{"compound": "ordered AlP0.5As0.5", "space_group": "Pmn2_1, no. 31", "system": "(100) slab, 5.9 Å film", "method": "GGA-PBEsol", "avg. NN distance rNN [Å]": 2.373, "z_max − z_min of the slab's atomic positions [Å]": 4.489, "shortest interatomic distance [Å]": 2.330}
{"compound": "Sn2TiSSe5", "space_group": "Cm, no. 8", "system": "isolated sheet, 2 layers", "method": "PBE+D3(BJ)", "avg. NN distance rNN [Å]": 2.596, "distance between the outermost atomic planes [Å]": 9.245, "average layer-to-layer distance [Å]": 5.988}